Calculated properties

surface reaction NH3* + F* ⟶ NH2* + HF* on the Ru(0001) slab | harmonic transition-state theory on rev-vdW-DF2 (remark: this method missed its lab check on barriers; a lower minimum lies just before the saddle) | log10 of the forward rate coefficient in s⁻¹ per surface site at 200 °C, for unit coverages of the reactants 4.4 | log10 of the forward rate coefficient in s⁻¹ per surface site at 300 °C, for unit coverages of the reactants 5.7 | log10 of the forward rate coefficient in s⁻¹ per surface site at 400 °C, for unit coverages of the reactants 6.7
surface reaction N2H4(ads) + O(ads) → NH2NH(ads) + OH(ads) on Mo(110) bearing 6.2 preadsorbed O per nm², simulation cell of 1.12 nm² in the surface plane | harmonic transition-state theory on optB88-vdW//rev-vdW-DF2 (remark: the same calculation in rev-vdW-DF2 missed its lab check on clean surfaces' barriers) | log10 of the forward rate coefficient in s⁻¹ per surface site at 200 °C, for unit coverages of the reactants 5.3 | log10 of the forward rate coefficient in s⁻¹ per surface site at 300 °C, for unit coverages of the reactants 6.6 | log10 of the forward rate coefficient in s⁻¹ per surface site at 400 °C, for unit coverages of the reactants 7.5 | log10(k_rev/s⁻¹) at 300 °C, per site at unit coverages 2.0